Simulation summary

compound & space group & system & method & result \\
\hline
Be$_{2}$RbBO$_{3}$F$_{2}$ & R32 & -3.6% biaxial strain in the (0001) plane, other dimensions held & DFT (PBEsol) & average nearest-neighbor distance 1.586 Å; minimum first-shell coordination distance d$_{min}$ of F 1.530 Å; d$_{max}$ from F to its first coordination shell 1.530 Å \\
Ti$_{2}$LaCsSe$_{6}$ & P$\bar{6}$m2 & on the lattice of CsLaZr2Se6 & LAK & theoretical E$_{gap}$ 0.0 eV \\
Ni$_{3}$Pt & R$\bar{3}$m & no spin & DFT (PBEsol) & volume 12 Å³/atom \\
Pt$_{3}$W & I4/mmm & - & SevenNet-l3i5 (machine-learned potential) & heat of formation -0.3 eV atom⁻¹ \\